Q: What does BLYP give for a NaHF$_2$(001) slab (space group Pnnm, #58) (t$_{film}$ = 8.6 Å)?
A: The ionization potential is 7.9 eV.

Q: What does HISS give for a Cs$_2$SnBr$_4$I$_2$(100) slab (space group I4/mmm, #139) (t$_{film}$ = 11.9 Å)?
A: The ionization potential is 7.4 eV.